First-principles data

In3TiN4 (Pm) | DFT-r2SCAN (remark: without LO-TO splitting) | top optical phonon: 589 cm-1
GaRbAsH (P3m1) | DFT-PBEsol (remark: without LO-TO splitting) | top optical phonon: 1587 cm-1
ScInN2 (R-3m) | DFT-PBEsol (remark: without LO-TO splitting) | top optical phonon: 580 cm-1
solid hydrogen peroxide (HO) | r2SCAN+D3(BJ) (remark: without LO-TO splitting) | top optical phonon: 3353 cm-1
InAl4P4As (R3m), +2% uniaxial strain along [1-100], other dimensions held | DFT-PBEsol (remark: without LO-TO splitting) | top optical phonon: 453 cm-1
B3As2Sb (P-4m2), on the lattice of B3P2Sb | DFT-HSE06 (remark: without LO-TO splitting) | top optical phonon: 802 cm-1
TlPN2 (Fd-3m), lattice parameters set to CsPN2 values | PET-MAD-S 1.6 (machine-learned potential) (remark: without LO-TO splitting) | top optical phonon: 1186 cm-1
ordered In0.8Ga0.2N (I-4) | DFT-r2SCAN (remark: without LO-TO splitting) | top optical phonon: 614 cm-1
Zn3Cu2Pt (P4/mmm), lattice parameters set to PtAu2Zn3 values | DFT-r2SCAN (remark: without LO-TO splitting) | top optical phonon: 153 cm-1
ordered Bi2Se0.5Te2.5 (R-3m), uniaxial ε_[1-100] = +1.6%, ε⊥ = 0 | r2SCAN+rVV10 (remark: without LO-TO splitting) | top optical phonon: 150 cm-1
PdSrF6 (Fm-3m), +3% biaxial strain parallel to (001) | r2SCAN+D3(BJ) (remark: without LO-TO splitting) | top optical phonon: 609 cm-1
Ga4AlPAs4 (R3m) | GFN1-xTB (tight binding) (remark: without LO-TO splitting) | top optical phonon: 396 cm-1
clausthalite (PbSe), -1.2% biaxial strain parallel to (110) | DFT (LDA) (remark: without LO-TO splitting) | top optical phonon: 72 cm-1; vs observed: unstrained PbSe (Fm-3m): zone-centre TO phonon = 5.4 meV (far-infrared reflection)
Ga2MgO3Se (P1) | DFT-PBEsol (remark: without LO-TO splitting) | top optical phonon: 652 cm-1
ordered TiSi0.5Ge0.5 (Pmmm) | PET-OMAD-S (machine-learned potential) (remark: without LO-TO splitting) | top optical phonon: 362 cm-1
HfSeTe (P3m1), +1.2% uniaxial strain along [11-20] | rVV10 (remark: without LO-TO splitting) | top optical phonon: 199 cm-1